Relaxed structures from a DFT study of interstitial B at the C core of the basal 90° Shockley partial in SiC (P63mc)

They can include metastable forms and reference structures, such as a clean host or a free molecule. Learned potentials proposed many of the starting structures, and made any amorphous part.

The defect in the dipole's cell (BC448Si448, charge +1), relaxed in r2SCAN:
897
Lattice="19.5304 -20.1947 -1.4829 17.7455 20.1947 1.5496 0 0 12.3107" pbc="T T T"
C 6.989 -2.964 -0.058
Si 5.288 -2.258 -0.061
C 19.091 -17.972 -0.023
Si 20.885 -17.345 -0.017
C 20.975 -15.452 0.001
C 15.685 -15.425 -0.012
Si 17.458 -14.803 -0.003
Si 22.765 -14.824 0.01
C 17.498 -12.91 0.015
C 22.811 -12.92 0.029
Si 15.736 -12.279 0.014
Si 21.038 -12.287 0.025
C 10.429 -10.408 0.021
C 15.738 -10.4 0.03
C 21.053 -10.392 0.04
Si 13.966 -9.783 0.031
Si 19.275 -9.764 0.039
Si 24.619 -9.746 0.05
C 8.65 -7.937 0.007
C 13.95 -7.904 0.047
C 29.973 -7.829 0.05
Si 10.421 -7.342 0.031
C 10.411 -5.481 0.049
C 31.812 -5.321 0.028
Si 6.927 -4.838 -0.021
Si 28.183 -4.577 0.034
C 33.732 -2.815 -0.003
C 28.173 -2.603 -0.001
Si 31.964 -2.152 -0.021
Si 26.381 -12.309 0.05
C 26.398 -10.395 0.053
C 19.258 -7.868 0.055
C 24.619 -7.831 0.062
Si 15.71 -7.274 0.056
Si 21.03 -7.234 0.061
Si 26.402 -7.178 0.064
C 15.667 -5.392 0.079
C 20.98 -5.342 0.08
C 26.389 -5.258 0.077
Si 12.142 -4.819 0.07
Si 17.415 -4.739 0.08
Si 22.749 -4.695 0.089
C 12.086 -2.911 0.09
C 17.309 -2.844 0.101
C 22.636 -2.8 0.117
Si 10.299 -2.368 0.139
Si 15.525 -2.234 0.111
Si 20.814 -2.189 0.108
Si 26.234 -2.075 0.127
C 15.3 -0.345 0.131
C 20.596 -0.305 0.127
Si 18.797 0.32 0.113
Si 13.485 0.265 0.193
Si 24.059 0.371 0.187
C 25.85 -0.22 0.295
C 9.715 -0.542 0.468
C 8.191 -0.558 1.181
C 29.619 -0.195 1.301
Si 4.656 0.301 1.447
Si 31.407 0.385 1.426
Si 18.234 -17.334 1.516
C 18.322 -15.442 1.534
Si 14.83 -14.777 1.53
Si 20.102 -14.812 1.541
C 14.855 -12.894 1.55
Si 13.09 -12.271 1.55
Si 7.767 -7.34 1.542
C 7.779 -5.48 1.529
C 4.414 -2.88 1.483
C 30.998 -2.762 1.531
Si 7.855 -2.392 1.479
Si 2.687 -2.216 1.478
Si 34.662 -2.188 1.532
Si 29.21 -2.052 1.499
C 2.865 -0.319 1.459
C 34.868 -0.294 1.496
Si 36.666 0.331 1.515
C 4.894 2.191 1.472
C 31.582 2.274 1.5
Si 6.726 2.794 1.492
Si 33.354 2.881 1.516
Si 28.166 3.024 1.524
C 6.797 4.693 1.517
C 28.178 4.873 1.54
Si 29.947 5.453 1.539
C 12.204 9.77 1.546
Si 10.429 10.435 1.541
Si 15.774 10.401 1.547
C 15.798 12.304 1.53
C 21.1 12.287 1.538
Si 17.582 12.928 1.53
Si 22.87 12.894 1.541
Si 12.241 12.971 1.527
C 17.64 14.821 1.512
C 22.904 14.772 1.523
Si 14.097 15.481 1.506
Si 19.428 15.451 1.511
C 19.543 17.349 1.487
Si 17.797 17.993 1.482
C 23.642 -15.464 1.551
C 20.148 -12.914 1.56
C 25.481 -12.938 1.585
Si 18.381 -12.286 1.558
Si 23.706 -12.291 1.574
C 13.087 -10.403 1.564
C 18.391 -10.397 1.574
C 23.725 -10.388 1.585
Si 11.314 -9.8 1.562
Si 16.618 -9.771 1.574
Si 21.943 -9.755 1.583
Si 27.291 -9.746 1.594
C 11.303 -7.933 1.569
C 16.598 -7.883 1.591
C 21.934 -7.852 1.597
C 27.298 -7.82 1.6
Si 13.059 -7.299 1.583
Si 18.363 -7.25 1.596
Si 23.712 -7.21 1.604
Si 29.081 -7.172 1.588
C 13.025 -5.419 1.603
C 18.311 -5.361 1.615
C 23.674 -5.312 1.621
C 29.095 -5.239 1.575
Si 9.541 -4.902 1.597
Si 14.765 -4.761 1.612
Si 20.07 -4.718 1.622
Si 30.925 -4.663 1.563
Si 25.453 -4.646 1.626
C 14.662 -2.865 1.633
C 19.955 -2.824 1.644
Si 18.154 -2.206 1.641
C 10.485 2.102 1.632
C 15.939 2.194 1.622
C 21.257 2.23 1.634
C 26.431 2.393 1.634
Si 12.289 2.762 1.623
Si 17.707 2.836 1.62
Si 22.994 2.88 1.637
C 12.229 4.661 1.587
C 17.614 4.722 1.598
C 22.924 4.765 1.605
Si 8.605 5.3 1.57
Si 14.016 5.323 1.59
Si 19.381 5.365 1.598
Si 24.666 5.437 1.593
C 8.628 7.224 1.556
C 13.988 7.229 1.571
C 19.339 7.257 1.578
C 24.644 7.308 1.576
C 29.953 7.323 1.558
Si 12.2 7.856 1.562
Si 17.557 7.876 1.572
Si 22.87 7.9 1.577
Si 28.18 7.926 1.561
C 17.549 9.767 1.554
C 22.858 9.774 1.562
Si 21.089 10.4 1.556
Si 26.399 10.39 1.565
C 9.55 -3.064 1.652
C 25.361 -2.746 1.663
Si 12.875 -2.268 1.652
Si 23.502 -2.157 1.66
C 12.554 -0.388 1.699
C 17.948 -0.32 1.651
C 23.234 -0.278 1.712
Si 16.141 0.303 1.659
Si 21.438 0.339 1.669
Si 10.66 0.211 1.842
Si 26.629 0.547 1.877
Si 7.448 0.213 2.81
Si 28.832 0.55 2.804
C 5.583 -0.356 2.922
C 6.998 -2.98 3.027
Si 5.315 -2.253 3.007
C 32.23 -0.265 2.98
Si 2.032 0.323 2.998
Si 34.026 0.347 3.029
C 7.661 2.113 2.999
C 2.217 2.215 3.007
C 29.007 2.397 3.041
Si 4.026 2.836 3.012
Si 30.764 2.944 3.046
C 14.973 14.836 3.048
Si 16.774 15.462 3.048
C 16.887 17.36 3.026
C 19.088 -17.97 3.056
Si 20.881 -17.342 3.062
C 15.685 -15.425 3.066
C 20.972 -15.449 3.079
Si 17.457 -14.803 3.074
Si 22.762 -14.821 3.089
C 17.497 -12.909 3.093
C 22.809 -12.918 3.107
Si 15.735 -12.279 3.092
Si 21.037 -12.286 3.103
Si 26.384 -12.309 3.127
C 10.43 -10.408 3.098
C 15.737 -10.399 3.107
C 21.053 -10.392 3.118
C 26.399 -10.395 3.13
Si 13.965 -9.781 3.106
Si 19.275 -9.764 3.116
Si 24.619 -9.746 3.127
C 8.649 -7.942 3.086
C 13.946 -7.9 3.119
C 19.259 -7.867 3.131
C 24.619 -7.831 3.14
C 29.973 -7.828 3.128
Si 10.422 -7.351 3.111
Si 15.705 -7.265 3.128
Si 21.031 -7.234 3.138
Si 26.403 -7.178 3.142
C 10.415 -5.498 3.131
C 15.657 -5.38 3.146
C 31.812 -5.321 3.106
Si 6.929 -4.851 3.06
Si 12.145 -4.82 3.148
Si 28.183 -4.577 3.112
C 33.731 -2.815 3.076
C 28.173 -2.603 3.077
Si 31.964 -2.152 3.057
C 34.197 2.238 3.054
Si 9.526 2.699 3.14
C 9.517 4.629 3.116
C 14.935 4.704 3.133
C 20.279 4.739 3.142
C 25.546 4.837 3.133
C 30.81 4.818 3.073
Si 5.913 5.345 3.053
Si 11.314 5.294 3.122
Si 16.711 5.351 3.133
Si 22.034 5.386 3.139
Si 27.301 5.471 3.089
C 11.307 7.214 3.103
C 16.67 7.248 3.114
C 21.997 7.272 3.119
C 27.295 7.332 3.098
Si 9.527 7.867 3.093
Si 14.884 7.868 3.107
Si 20.221 7.885 3.115
Si 25.521 7.919 3.111
C 9.536 9.787 3.082
C 14.881 9.766 3.089
C 20.207 9.769 3.097
C 25.513 9.782 3.105
Si 13.103 10.411 3.083
Si 18.437 10.401 3.091
Si 23.739 10.392 3.1
C 13.125 12.323 3.068
C 18.455 12.297 3.072
C 23.741 12.267 3.084
Si 14.918 12.94 3.066
Si 20.231 12.917 3.074
C 20.282 14.806 3.056
Si 22.06 15.42 3.059
C 20.981 -5.342 3.156
C 26.389 -5.258 3.155
Si 17.407 -4.734 3.153
Si 22.75 -4.694 3.166
C 12.087 -2.932 3.182
C 17.294 -2.839 3.172
C 22.637 -2.8 3.194
Si 10.321 -2.398 3.222
Si 15.499 -2.226 3.174
Si 20.816 -2.188 3.184
Si 26.235 -2.075 3.205
C 15.266 -0.34 3.19
C 20.599 -0.304 3.201
Si 13.43 0.273 3.221
Si 18.801 0.322 3.183
C 13.243 2.164 3.165
C 18.614 2.214 3.162
C 23.871 2.262 3.183
Si 15.024 2.814 3.157
Si 20.366 2.854 3.166
Si 25.573 2.975 3.171
Si 24.06 0.371 3.264
C 25.85 -0.22 3.373
C 9.894 -0.565 3.514
C 8.303 -0.549 4.223
C 29.618 -0.195 4.379
Si 7.891 -2.383 4.541
C 2.915 -0.317 4.519
Si 4.742 0.297 4.487
Si 31.406 0.385 4.504
C 4.922 2.188 4.536
Si 6.762 2.774 4.544
C 17.979 19.889 4.544
Si 18.232 -17.333 4.594
C 23.645 -15.466 4.622
C 18.321 -15.441 4.612
Si 14.83 -14.778 4.608
Si 20.101 -14.811 4.619
C 14.855 -12.895 4.627
C 20.148 -12.913 4.638
Si 13.091 -12.272 4.627
Si 18.381 -12.285 4.636
C 13.089 -10.405 4.641
Si 11.315 -9.804 4.64
Si 16.617 -9.77 4.649
C 11.306 -7.939 4.649
Si 7.768 -7.344 4.621
C 7.783 -5.486 4.61
Si 30.924 -4.662 4.641
C 4.431 -2.873 4.555
C 30.997 -2.762 4.609
Si 2.702 -2.213 4.551
Si 34.66 -2.188 4.611
Si 29.209 -2.052 4.577
C 34.864 -0.294 4.575
Si 36.661 0.333 4.595
C 31.581 2.274 4.577
Si 33.353 2.881 4.594
Si 28.166 3.023 4.601
C 6.81 4.682 4.586
C 28.178 4.872 4.617
Si 8.617 5.292 4.639
Si 29.947 5.452 4.616
C 8.632 7.221 4.631
C 13.991 7.235 4.649
C 29.953 7.323 4.635
Si 12.203 7.862 4.64
Si 28.18 7.926 4.638
C 12.205 9.773 4.625
C 17.55 9.768 4.633
C 22.857 9.772 4.641
Si 10.429 10.438 4.619
Si 15.775 10.404 4.626
Si 21.088 10.398 4.634
Si 26.398 10.387 4.643
C 15.798 12.305 4.608
C 21.099 12.285 4.616
Si 17.582 12.928 4.608
Si 22.87 12.889 4.62
Si 12.242 12.971 4.605
C 17.64 14.821 4.591
C 22.905 14.765 4.603
Si 19.427 15.449 4.591
Si 14.097 15.481 4.584
C 19.54 17.346 4.571
Si 17.796 17.993 4.564
C 25.482 -12.941 4.658
Si 23.707 -12.292 4.65
C 18.39 -10.397 4.651
C 23.725 -10.388 4.662
Si 21.944 -9.755 4.66
Si 27.291 -9.746 4.672
C 16.597 -7.88 4.663
C 21.934 -7.853 4.675
C 27.298 -7.819 4.677
Si 13.061 -7.302 4.66
Si 18.362 -7.249 4.671
Si 23.712 -7.21 4.681
Si 29.081 -7.172 4.666
C 13.03 -5.427 4.679
C 18.31 -5.36 4.687
C 23.674 -5.312 4.699
C 29.094 -5.238 4.653
Si 9.547 -4.912 4.675
Si 14.767 -4.761 4.688
Si 20.07 -4.718 4.697
Si 25.454 -4.646 4.704
C 9.565 -3.079 4.736
C 14.67 -2.866 4.711
C 19.955 -2.824 4.716
C 25.362 -2.746 4.74
Si 12.888 -2.267 4.724
Si 18.153 -2.206 4.708
Si 23.503 -2.157 4.737
C 17.952 -0.319 4.714
Si 16.147 0.306 4.71
Si 21.44 0.34 4.743
C 10.511 2.089 4.715
C 15.95 2.198 4.696
C 21.256 2.231 4.711
C 26.431 2.393 4.712
Si 12.31 2.771 4.699
Si 17.713 2.838 4.696
Si 22.993 2.88 4.715
C 12.237 4.669 4.667
C 17.619 4.725 4.676
C 22.923 4.765 4.683
Si 14.022 5.33 4.667
Si 19.384 5.367 4.676
Si 24.666 5.437 4.67
C 19.341 7.259 4.657
C 24.644 7.308 4.654
Si 17.56 7.879 4.651
Si 22.87 7.899 4.655
C 12.601 -0.381 4.787
C 23.235 -0.278 4.788
Si 10.721 0.194 4.938
Si 26.628 0.547 4.955
Si 7.505 0.215 5.889
Si 28.832 0.55 5.883
C 5.625 -0.354 5.995
C 19.091 -17.971 6.13
Si 20.886 -17.343 6.134
C 15.685 -15.425 6.144
Si 6.939 -4.839 6.136
C 7.024 -2.96 6.102
Si 5.334 -2.247 6.079
Si 31.963 -2.152 6.135
C 32.228 -0.264 6.058
Si 2.053 0.323 6.058
Si 34.023 0.348 6.107
C 7.683 2.112 6.072
C 2.225 2.215 6.077
C 34.196 2.238 6.132
C 29.006 2.397 6.119
Si 4.036 2.833 6.075
Si 30.764 2.944 6.124
Si 5.917 5.34 6.121
C 13.125 12.323 6.147
Si 14.918 12.94 6.145
C 14.973 14.836 6.127
C 20.287 14.807 6.134
Si 22.066 15.424 6.134
Si 16.773 15.462 6.126
C 16.885 17.359 6.105
C 20.975 -15.45 6.155
Si 17.457 -14.803 6.152
Si 22.765 -14.824 6.163
C 17.498 -12.91 6.171
C 22.811 -12.92 6.184
Si 15.736 -12.28 6.169
Si 21.038 -12.287 6.18
Si 26.383 -12.31 6.202
C 10.43 -10.409 6.177
C 15.739 -10.4 6.184
C 21.053 -10.392 6.195
C 26.398 -10.395 6.207
Si 13.967 -9.785 6.182
Si 19.275 -9.764 6.193
Si 24.619 -9.747 6.205
C 8.651 -7.941 6.166
C 13.951 -7.907 6.194
C 19.258 -7.868 6.207
C 24.619 -7.831 6.217
C 29.973 -7.829 6.206
Si 10.425 -7.355 6.19
Si 15.708 -7.269 6.203
Si 21.03 -7.234 6.215
Si 26.402 -7.178 6.22
C 10.422 -5.503 6.211
C 15.664 -5.384 6.219
C 20.981 -5.342 6.232
C 26.388 -5.258 6.233
C 31.812 -5.321 6.183
Si 12.154 -4.83 6.221
Si 17.414 -4.737 6.228
Si 22.75 -4.695 6.242
Si 28.183 -4.577 6.19
C 17.309 -2.843 6.245
C 33.729 -2.815 6.154
C 28.172 -2.603 6.155
Si 15.524 -2.229 6.241
C 13.266 2.167 6.24
C 18.614 2.213 6.241
Si 9.546 2.7 6.207
Si 15.038 2.821 6.232
Si 20.367 2.854 6.244
Si 25.572 2.974 6.248
C 9.525 4.628 6.192
C 14.942 4.708 6.211
C 20.279 4.739 6.221
C 25.546 4.837 6.211
C 30.81 4.818 6.15
Si 11.319 5.297 6.197
Si 16.716 5.354 6.211
Si 22.034 5.385 6.218
Si 27.301 5.471 6.167
C 11.308 7.217 6.181
C 16.673 7.25 6.192
C 21.997 7.272 6.198
C 27.295 7.332 6.176
Si 9.528 7.868 6.168
Si 14.886 7.87 6.185
Si 20.221 7.885 6.194
Si 25.521 7.919 6.189
C 9.537 9.788 6.159
C 14.881 9.768 6.168
C 20.208 9.769 6.177
C 25.513 9.781 6.184
Si 13.104 10.412 6.162
Si 18.437 10.402 6.169
Si 23.739 10.391 6.178
C 18.457 12.298 6.151
C 23.741 12.266 6.163
Si 20.233 12.918 6.152
C 12.106 -2.942 6.258
C 22.637 -2.801 6.27
Si 10.344 -2.406 6.293
Si 20.816 -2.189 6.258
Si 26.234 -2.075 6.283
C 15.324 -0.34 6.25
C 20.601 -0.305 6.275
Si 13.521 0.277 6.256
Si 18.805 0.321 6.252
Si 24.058 0.371 6.343
C 23.87 2.262 6.261
C 25.849 -0.22 6.451
C 9.945 -0.569 6.606
C 8.35 -0.534 7.338
C 29.617 -0.195 7.458
Si 4.738 0.299 7.547
C 4.434 -2.869 7.625
Si 7.91 -2.364 7.626
Si 2.704 -2.212 7.622
C 2.915 -0.316 7.586
C 34.868 -0.294 7.649
Si 31.405 0.385 7.582
C 4.92 2.189 7.604
Si 6.754 2.779 7.606
C 19.546 17.348 7.643
Si 17.8 17.994 7.638
C 17.991 19.89 7.612
Si 18.235 -17.334 7.67
C 23.646 -15.47 7.699
C 18.322 -15.442 7.689
Si 14.83 -14.777 7.686
Si 20.103 -14.813 7.696
C 14.856 -12.894 7.705
C 20.149 -12.914 7.715
C 25.483 -12.943 7.735
Si 13.091 -12.272 7.705
Si 18.382 -12.286 7.713
Si 23.707 -12.293 7.727
C 13.089 -10.404 7.719
C 18.391 -10.398 7.728
C 23.725 -10.389 7.74
Si 11.315 -9.804 7.719
Si 16.618 -9.772 7.726
Si 21.943 -9.756 7.738
Si 27.291 -9.747 7.749
C 11.307 -7.939 7.73
C 16.598 -7.884 7.74
Si 7.769 -7.337 7.7
Si 13.067 -7.313 7.734
Si 18.363 -7.251 7.748
Si 29.081 -7.173 7.744
C 7.786 -5.473 7.69
C 13.044 -5.443 7.749
C 29.094 -5.239 7.731
Si 30.924 -4.663 7.719
C 30.997 -2.762 7.687
Si 34.661 -2.188 7.686
Si 29.209 -2.052 7.655
Si 36.667 0.332 7.665
C 31.581 2.275 7.655
Si 33.353 2.881 7.672
Si 28.166 3.023 7.679
C 6.808 4.684 7.655
C 12.243 4.67 7.745
C 28.178 4.873 7.695
Si 8.613 5.299 7.705
Si 14.025 5.331 7.743
Si 24.666 5.436 7.749
Si 29.947 5.453 7.694
C 8.63 7.224 7.704
C 13.992 7.234 7.726
C 19.34 7.258 7.736
C 24.644 7.307 7.732
C 29.953 7.323 7.713
Si 12.203 7.859 7.719
Si 17.559 7.878 7.73
Si 22.871 7.899 7.734
Si 28.18 7.926 7.716
C 12.205 9.771 7.703
C 17.55 9.768 7.712
C 22.858 9.773 7.72
Si 10.429 10.436 7.697
Si 15.775 10.402 7.705
Si 21.09 10.4 7.712
Si 26.398 10.387 7.722
C 15.799 12.304 7.687
C 21.102 12.288 7.694
Si 17.583 12.929 7.686
Si 22.873 12.894 7.697
Si 12.241 12.971 7.683
C 17.641 14.821 7.668
C 22.913 14.773 7.679
Si 14.096 15.481 7.662
Si 19.43 15.451 7.667
C 21.933 -7.853 7.752
C 27.298 -7.821 7.755
Si 23.712 -7.211 7.759
C 18.313 -5.363 7.764
C 23.673 -5.312 7.777
Si 9.554 -4.916 7.75
Si 14.781 -4.773 7.761
Si 20.072 -4.719 7.774
Si 25.453 -4.646 7.782
C 9.581 -3.079 7.807
C 14.703 -2.878 7.782
C 19.961 -2.826 7.794
C 25.361 -2.746 7.818
Si 12.934 -2.289 7.781
Si 18.164 -2.21 7.784
Si 23.501 -2.157 7.815
C 12.733 -0.388 7.798
C 17.973 -0.323 7.791
Si 16.185 0.304 7.776
Si 21.436 0.338 7.823
C 10.535 2.093 7.792
C 15.95 2.194 7.78
C 21.255 2.23 7.789
C 26.43 2.393 7.79
Si 12.327 2.779 7.77
Si 17.715 2.838 7.777
Si 22.993 2.879 7.793
C 17.618 4.724 7.756
C 22.923 4.764 7.761
Si 19.384 5.367 7.756
C 23.231 -0.279 7.867
Si 10.917 0.224 7.91
Si 26.627 0.547 8.033
Si 7.446 0.24 9.002
Si 28.831 0.55 8.961
C 5.584 -0.349 9.065
C 32.231 -0.264 9.135
Si 2.046 0.322 9.128
C 7.652 2.131 9.14
Si 4.035 2.83 9.149
C 19.092 -17.972 9.208
Si 20.887 -17.346 9.212
C 20.976 -15.452 9.232
C 15.685 -15.425 9.222
Si 17.458 -14.804 9.23
Si 22.766 -14.825 9.241
C 17.498 -12.91 9.248
Si 15.736 -12.279 9.247
C 8.652 -7.938 9.243
Si 6.943 -4.817 9.217
C 7.025 -2.924 9.182
C 33.731 -2.815 9.23
C 28.172 -2.603 9.233
Si 5.322 -2.24 9.153
Si 31.964 -2.152 9.212
Si 34.026 0.347 9.183
C 2.225 2.213 9.151
C 34.198 2.238 9.209
C 29.006 2.397 9.197
Si 30.764 2.944 9.201
C 30.81 4.818 9.228
Si 5.917 5.338 9.197
Si 27.301 5.471 9.245
Si 9.526 7.864 9.245
C 9.536 9.785 9.236
C 14.88 9.763 9.248
Si 13.103 10.411 9.24
Si 18.438 10.403 9.248
C 13.126 12.322 9.225
C 18.458 12.298 9.228
C 23.743 12.27 9.241
Si 14.918 12.94 9.222
Si 20.235 12.921 9.229
C 14.973 14.836 9.204
C 20.29 14.81 9.21
Si 22.069 15.429 9.209
Si 16.774 15.462 9.202
C 16.887 17.36 9.179
C 22.811 -12.921 9.261
Si 21.039 -12.287 9.258
Si 26.382 -12.311 9.281
C 10.43 -10.408 9.256
C 15.739 -10.4 9.263
C 21.054 -10.393 9.273
C 26.398 -10.396 9.285
Si 13.967 -9.784 9.262
Si 19.275 -9.765 9.271
Si 24.619 -9.747 9.283
C 13.95 -7.905 9.277
C 19.258 -7.868 9.286
C 24.619 -7.832 9.295
C 29.973 -7.83 9.283
Si 10.425 -7.35 9.27
Si 15.711 -7.276 9.281
Si 21.03 -7.234 9.293
Si 26.402 -7.179 9.297
C 10.425 -5.493 9.293
C 15.671 -5.395 9.297
C 20.98 -5.342 9.312
C 26.388 -5.258 9.31
C 31.812 -5.321 9.261
Si 12.177 -4.862 9.291
Si 17.421 -4.743 9.307
Si 22.75 -4.695 9.321
Si 28.183 -4.577 9.267
C 12.159 -2.993 9.321
C 17.324 -2.849 9.323
C 22.636 -2.801 9.349
Si 10.405 -2.468 9.34
Si 15.547 -2.248 9.318
Si 20.815 -2.19 9.339
C 15.376 -0.355 9.325
Si 13.624 0.278 9.273
Si 18.8 0.319 9.341
C 13.254 2.135 9.327
C 18.614 2.211 9.322
C 23.87 2.262 9.339
Si 9.498 2.723 9.258
Si 15.036 2.818 9.32
Si 20.366 2.852 9.324
Si 25.572 2.974 9.326
C 9.51 4.638 9.255
C 14.933 4.7 9.29
C 20.279 4.738 9.299
C 25.546 4.837 9.288
Si 11.309 5.285 9.273
Si 16.712 5.35 9.291
Si 22.034 5.385 9.296
C 11.307 7.208 9.259
C 16.669 7.246 9.271
C 21.997 7.272 9.276
C 27.295 7.333 9.254
Si 14.881 7.863 9.265
Si 20.221 7.886 9.272
Si 25.521 7.919 9.267
C 20.209 9.77 9.254
C 25.513 9.782 9.262
Si 23.74 10.394 9.256
Si 26.233 -2.075 9.36
C 20.598 -0.306 9.358
Si 24.057 0.371 9.42
C 10.488 -0.588 9.538
C 25.848 -0.22 9.528
B 11.643 -0.444 10.321
C 29.619 -0.195 10.535
C 7.978 -0.408 10.631
Si 4.696 0.296 10.633
Si 18.236 -17.335 10.748
C 4.425 -2.868 10.701
Si 7.862 -2.312 10.732
Si 2.694 -2.214 10.699
Si 29.21 -2.052 10.732
C 2.889 -0.318 10.662
C 34.869 -0.294 10.727
Si 36.668 0.331 10.743
Si 31.407 0.385 10.659
C 4.91 2.184 10.687
C 31.582 2.274 10.733
Si 6.739 2.78 10.7
Si 33.354 2.881 10.749
C 6.803 4.683 10.739
C 17.641 14.822 10.745
Si 14.096 15.482 10.739
Si 19.43 15.452 10.743
C 19.545 17.349 10.715
Si 17.799 17.994 10.712
C 17.988 19.89 10.685
C 23.645 -15.469 10.779
C 18.323 -15.443 10.766
Si 14.83 -14.777 10.763
Si 20.104 -14.813 10.774
C 14.856 -12.894 10.783
C 20.149 -12.915 10.793
C 25.482 -12.941 10.815
Si 13.091 -12.272 10.783
Si 18.382 -12.286 10.791
Si 23.707 -12.292 10.805
C 13.089 -10.404 10.798
C 18.391 -10.398 10.806
C 23.725 -10.389 10.818
Si 11.315 -9.802 10.797
Si 16.618 -9.772 10.806
Si 21.943 -9.756 10.816
Si 27.29 -9.748 10.827
C 11.307 -7.937 10.808
C 16.598 -7.883 10.822
C 21.933 -7.853 10.83
C 27.298 -7.821 10.833
Si 7.771 -7.332 10.775
Si 13.066 -7.309 10.822
Si 18.363 -7.251 10.829
Si 23.712 -7.211 10.837
Si 29.081 -7.173 10.821
C 7.786 -5.467 10.763
C 13.043 -5.431 10.845
C 18.312 -5.363 10.847
C 29.094 -5.239 10.808
Si 9.541 -4.879 10.824
Si 14.797 -4.797 10.846
Si 30.924 -4.663 10.796
C 30.998 -2.762 10.764
Si 34.662 -2.188 10.764
Si 28.166 3.024 10.757
C 12.2 4.61 10.82
C 17.616 4.721 10.833
C 22.923 4.764 10.839
C 28.178 4.873 10.773
Si 8.607 5.295 10.788
Si 14.002 5.301 10.823
Si 19.382 5.365 10.833
Si 24.666 5.436 10.826
Si 29.947 5.453 10.772
C 8.629 7.22 10.784
C 13.98 7.215 10.804
C 19.339 7.257 10.813
C 24.644 7.308 10.809
C 29.953 7.323 10.791
Si 12.198 7.855 10.796
Si 17.557 7.876 10.807
Si 22.871 7.9 10.811
Si 28.18 7.926 10.794
C 12.204 9.768 10.781
C 17.55 9.767 10.789
C 22.859 9.774 10.797
Si 10.428 10.435 10.775
Si 15.775 10.402 10.782
Si 21.091 10.402 10.79
Si 26.399 10.389 10.8
C 15.799 12.304 10.764
C 21.104 12.291 10.772
Si 17.583 12.929 10.763
Si 22.876 12.901 10.774
Si 12.241 12.97 10.761
C 22.917 14.784 10.756
C 23.673 -5.312 10.855
Si 20.071 -4.719 10.855
Si 25.453 -4.646 10.86
C 9.556 -3.012 10.862
C 14.742 -2.912 10.867
C 19.958 -2.826 10.876
C 25.361 -2.746 10.896
Si 12.987 -2.405 10.873
Si 18.158 -2.211 10.872
Si 23.501 -2.157 10.894
C 12.915 -0.486 10.903
C 17.955 -0.324 10.885
C 23.231 -0.279 10.945
Si 16.157 0.301 10.891
Si 21.436 0.338 10.903
C 10.321 2.057 10.861
C 15.947 2.19 10.86
C 21.255 2.229 10.868
C 26.431 2.393 10.867
Si 12.246 2.682 10.854
Si 17.713 2.834 10.857
Si 22.993 2.879 10.871
Si 9.652 0.258 11.035
Si 26.628 0.547 11.11
Si 28.832 0.55 12.038
C 5.438 -0.358 12.208
C 32.231 -0.265 12.212
Si 7.194 0.237 12.167
Si 2.04 0.32 12.217
C 2.222 2.211 12.233
Si 4.03 2.83 12.237
Si 34.027 0.347 12.261
C 7.594 2.121 12.267
C 34.198 2.237 12.286
C 29.007 2.397 12.275
Si 30.765 2.944 12.279
C 30.81 4.818 12.306
Si 5.914 5.341 12.281
Si 27.301 5.471 12.322
C 11.304 7.204 12.334
C 16.667 7.243 12.347
C 27.295 7.333 12.332
Si 9.525 7.862 12.325
Si 14.879 7.861 12.339
Si 20.22 7.885 12.348
Si 25.521 7.92 12.344
C 9.536 9.784 12.314
C 14.879 9.761 12.321
C 20.208 9.77 12.33
C 25.513 9.783 12.339
Si 13.103 10.41 12.316
Si 18.438 10.402 12.324
Si 23.74 10.396 12.333
C 13.125 12.322 12.302
C 18.457 12.298 12.305
C 23.744 12.273 12.317
Si 14.918 12.94 12.299
Si 20.233 12.92 12.306
C 14.973 14.836 12.281
C 20.286 14.81 12.287
Si 22.064 15.429 12.286
Si 16.774 15.462 12.279
C 16.888 17.36 12.257
C 13.225 2.133 12.395
C 18.613 2.211 12.399
C 23.871 2.262 12.416
Si 9.466 2.727 12.396
Si 15.016 2.805 12.387
Si 20.366 2.852 12.401
Si 25.573 2.974 12.404
C 9.496 4.638 12.354
C 14.926 4.692 12.366
C 20.278 4.738 12.376
C 25.546 4.837 12.366
Si 11.303 5.28 12.354
Si 16.706 5.346 12.366
Si 22.034 5.385 12.373
C 21.997 7.272 12.352
C 17.984 19.889 13.767
